Calculated properties

## monoclinic HfO2 (space group P2_1/c), H–F defect pair (H_i–F_i), μ_tot(q = -1) = 1 μB, μ_tot(q = -2) = 0 μB, q = -1 in a metastable atomic configuration
DD-r2SCAN results
remark: one charge is never the lowest (negative U); the pair isn't bound at some charges
double acceptor level (2-/-) above Ev: 3.27 eV
double acceptor level (2-/-) below Ec: 3.31 eV

## Al7InN8 (space group Cm), Ru atom occupying an Al lattice site, ordered compound, not a random alloy, Wyckoff site 4b, 4 × N at d_avg = 1.90 Å
DD-RSH-CAM results
remark: less sure for a partly filled d or f shell
triple donor level (2+/3+) above Ev: 0.36 eV
triple donor level (2+/3+) below Ec: 4.87 eV
double donor level (+/2+) above Ev: 1.16 eV
double donor level (+/2+) below Ec: 4.07 eV
donor level (0/+) above Ev: 2.83 eV
donor level (0/+) below Ec: 2.40 eV

## Cu on Mo's site in free-standing monolayer 2H-MoSe2
rev-vdW-DF2 results
remark: such values missed their lab check
donor level (0/+) above Ev: 0.08 eV
donor level (0/+) below Ec: 1.42 eV
vacuum-aligned ε(+1/0): -5.46 eV
acceptor level (-/0) above Ev: 0.95 eV
acceptor level (-/0) below Ec: 0.55 eV
vacuum-aligned ε(0/-1): -4.59 eV

## 4H-SiC (space group P63mc), vanadium (V, which isn't a vacancy) on Si's site, on the quasi-cubic site of Si, net spin 0 μB at charge +1 and 1 μB at charge 0
HSE06 hybrid DFT results
donor level (0/+) above Ev: 1.06 eV
donor level (0/+) below Ec: 2.08 eV

## an extra Rh atom in amorphous Si3N4, mean over cells' lowest sites
PBEsol on r2SCAN geometries results
remark: not checked against measurements; a learned potential made the glass; the guest binds to a flaw of the glass in some cells; this method may prefer other sites
transition level (-/+) above Ev: 1.32 eV

## cassiterite (SnO2), Au interstitial
DD-RSH-CAM results
remark: a lower state may be missing; spin-orbit coupling matters here, and is left out; less sure for a partly filled d or f shell; the carriers may be the host's own; a charge may not be stable; the host's gap may be too wide; this method missed its lab check
transition level (3+/4+) above Ev: 0.84 eV
transition level (3+/4+) below Ec: 3.30 eV

## Cd_Ga point defect in suspended monolayer GaSe
rev-vdW-DF2 results
remark: such values missed their lab check
donor level (0/+) above Ev: -0.06 eV
donor level (0/+) below Ec: 1.93 eV
vacuum-aligned ε(+1/0): -6.08 eV
acceptor level (-/0) above Ev: 0.71 eV
acceptor level (-/0) below Ec: 1.16 eV
vacuum-aligned ε(0/-1): -5.31 eV

## Ge, substitutional W
DD-RSH-CAM results
remark: an unsure finite-size correction; spin-orbit coupling matters here, and is left out; less sure for a partly filled d or f shell; a charge may not be stable; this method missed its lab check
acceptor level (-/0) above Ev: 0.67 eV
acceptor level (-/0) below Ec: 0.05 eV

## alpha-Al2O3, vacancy–F defect pair (V_Al–F_O), energetically preferred configuration in each charge state
DD-r2SCAN results
remark: not checked against measurements
acceptor level (-/0) above Ev: 2.63 eV
pressure dependence of the (0/-1) level above EV, d(ET − EV)/dP: 0 meV/GPa
pressure coefficient of EC − ε(0/-1): 51 meV/GPa

## monoclinic Ga2O3, Li interstitial
HSE06 + a hydrogenic model with r2SCAN's band mass results
remark: a lower state may be missing; the host's gap may be too narrow; this method missed its lab check
donor level (0/+) above Ev: 4.19 eV
donor level (0/+) below Ec: 0.03 eV

## wurtzite ZnO (space group P63mc), Pb on Zn's site
HSE06 hybrid DFT results
remark: spin-orbit coupling matters here, and is left out; the host's gap may be too narrow
double donor level (+/2+) above Ev: 1.08 eV
double donor level (+/2+) below Ec: 1.47 eV
donor level (0/+) above Ev: 1.51 eV
donor level (0/+) below Ec: 1.03 eV

## 2H-MoTe2, As atom occupying a Mo lattice site
HSE06 hybrid DFT results
remark: a charge may not be stable; this method missed its lab check
double acceptor level (2-/-) above Ev: 1.02 eV
double acceptor level (2-/-) below Ec: 0.19 eV

## rutile (TiO2), H atom occupying an O lattice site
HSE06 hybrid DFT results
remark: the host's gap is unsure; this method missed its lab check
donor level (0/+) above Ev: 3.11 eV
donor level (0/+) below Ec: 0.30 eV
observed: TiO2 (phase not stated): defect level below the conduction band 20 meV (for H, shallow donor)

## HfZrO4 (space group P-1), Ge on Zr's site, an ordered alloy
HSE06 hybrid DFT results
remark: the carriers may be the host's own; a charge may not be stable; the host's gap may be too narrow
transition level (0/2+) above Ev: 0.94 eV
transition level (0/2+) below Ec: 4.51 eV

## ruthenium interstitial in amorphous Al3O3N, average of the lowest-energy sites of the cells
r2SCAN+rVV10 on r2SCAN geometries results
remark: not checked against measurements; a learned potential made the glass
transition level (3+/4+) above Ev: 0.07 eV
triple donor level (2+/3+) above Ev: 0.80 eV
double donor level (+/2+) above Ev: 1.67 eV
donor level (0/+) above Ev: 2.39 eV
acceptor level (-/0) above Ev: 3.07 eV

## substitutional N at the O site in a-InGaZnO with In:Ga:Zn = 1:3:2, O site coordinated by one Ga (1.85 Å), two In (2.06, 2.12 Å) and one Zn (2.47 Å) in the pristine host
HSE06 hybrid DFT results
remark: a learned potential made the glass; not checked against measurements, and a related check on crystals missed; one site in one model
transition level (-/+) above Ev: 1.57 eV